Calculated properties

Task: estimate the RPBE at r2SCAN's lattice result for interstitial N next to interstitial N in wurtzite AlN in P63mc (charge +1, C1 symmetry).
Answer: mean N–N distance (2 N neighbours) at the defect's other N 1.386 angstrom and mean N-N distance to 2 neighbours, one of the two N in the defect 1.389 angstrom

Q: What does r2SCAN give for an O atom (bonded to 3 In and 1 Zn; 3.99 Å from the defect) at interstitial H (charge -1; as a hydroxyl; nearest metals Zn at 2.6 Å, Zn at 2.6 Å, In at 2.7 Å, In at 2.7 Å and Zn at 3.0 Å) in amorphous In-Zn oxide (In:Zn = 1:1) (remark: such values missed their lab check; a learned potential made the glass; it may ionize in a larger cell; metals trap two of the electrons, and in HSE06 such forms are almost never as stable as charge +1; includes a lasting rearrangement of the glass; the sign means little, as η is near 1)?
A: The oxygen-17 quadrupolar coupling C_Q is 3.11 MHz and the EFG asymmetry parameter η is 0.92.

Q: What does r2SCAN give for cleavage along the (11-22) plane of hexagonal Ru in P63/mmc (split where the atomic layer spacing is 1.14 Å)?
A: The bonds cut per unit area of the cleavage plane is 59.2 per nm² and the longitudinal elastic constant normal to the plane is 603 GPa.

Task: estimate the r2SCAN with semicore states result for an O atom (bonded to 4 In at 2.11 to 2.17 Å) in In-Ga-Zn oxide (amorphous, 10:1:1 metal atomic ratio) (pristine, quenched model 7) (remark: such values missed their lab check; a learned potential made the glass).
Answer: oxygen-17 quadrupolar coupling C_Q -1.19 MHz